Calculated properties

According to HSE06, PuH2I3 [No. 2] has a calculated direct band gap of 2.60 eV. At the HSE06 level, TlCuOsCl6 [No. 5] shows a calculated direct band gap of 0.96 eV. According to HSE06, Zn2O(SO4) [C2/m] has a calculated direct band gap of 5.45 eV and a calculated Eg (with SOC) of 5.38 eV. According to r²SCAN+rVV10, Zr2IBr5 [Amm2] has a calculated direct band gap of 0.41 eV and a calculated Eg (with SOC) of 0.26 eV. At the HSE06 level, K3Sm3HfS8 [No. 166] (remark: 4f levels left out) shows a calculated direct band gap of 2.79 eV, a calculated Eg (with SOC) of 2.73 eV and a calculated SOC-corrected minimum direct gap of 2.73 eV. At the r²SCAN+rVV10 level, KSbPo2 [C2/c] shows a calculated direct band gap of 0.70 eV and a calculated Eg (with SOC) of 0.29 eV. According to HSE06, Dy3GaO6 [Cmc21] (remark: 4f levels left out) has a calculated direct band gap of 5.47 eV. According to HSE06, P2N7H12Cl [No. 2] has a calculated direct band gap of 6.36 eV and a calculated Eg (with SOC) of 6.36 eV. At the HSE06 level, KNa2BiCl6 [No. 146] shows a calculated direct band gap of 5.13 eV, a calculated Eg (with SOC) of 4.01 eV and a calculated SOC-corrected minimum direct gap of 4.01 eV. At the r²SCAN+rVV10 level, Rb3Pb2PaSe6 [No. 12] shows a calculated direct band gap of 1.62 eV and a calculated Eg (with SOC) of 1.42 eV. At the HSE06 level, Fr3K2AgSb2 [No. 166] shows a calculated direct band gap of 1.71 eV, a calculated Eg (with SOC) of 1.18 eV and a calculated SOC-corrected minimum direct gap of 1.51 eV. According to r2SCAN, AgBiS2 [No. 15] has a calculated direct band gap of 1.43 eV and a calculated Eg (with SOC) of 1.01 eV. Experiment gives AgBiS2 (phase not stated) a band gap of 0.9 eV (reflectivity). According to r2SCAN, cubic NaClO3 has a calculated direct band gap of 6.23 eV. At the HSE06 level, Fr4PuO5 [No. 79] shows a calculated direct band gap of 3.11 eV. According to HSE06, CrTiVO6 [No. 102] has a calculated direct band gap of 1.93 eV. According to HSE06, CsCuS3 [No. 15] has a calculated direct band gap of 2.09 eV and a calculated Eg (with SOC) of 1.89 eV. According to HSE06, FrAgF3 [I4/mcm] has a calculated direct band gap of 2.12 eV and a calculated Eg (with SOC) of 2.12 eV. At the HSE06 level, Tl2B4O7 [P-1] shows a calculated direct band gap of 4.28 eV, a calculated Eg (with SOC) of 4.02 eV and a calculated SOC-corrected minimum direct gap of 4.09 eV. According to HSE06, CeYCl5 [No. 11] has a calculated direct band gap of 1.42 eV. At the HSE06 level, Cu2TeCl2 [No. 2] shows a calculated direct band gap of 0.56 eV, a calculated Eg (with SOC) of 0.47 eV and a calculated SOC-corrected minimum direct gap of 0.58 eV. According to r²SCAN+U, SrCoPuO5 [C2/c] has a calculated direct band gap of 1.07 eV and a calculated Eg (with SOC) of 0.92 eV. According to HSE06, Rb4Ca3Br10 [No. 139] has a calculated direct band gap of 5.57 eV and a calculated Eg (with SOC) of 5.25 eV. According to HSE06, ZnIn2Te3Se [No. 1] has a calculated direct band gap of 1.65 eV, a calculated Eg (with SOC) of 1.40 eV and a calculated SOC-corrected minimum direct gap of 1.40 eV. According to r²SCAN+rVV10, C13H15N3O2S [No. 2] has a calculated direct band gap of 3.66 eV.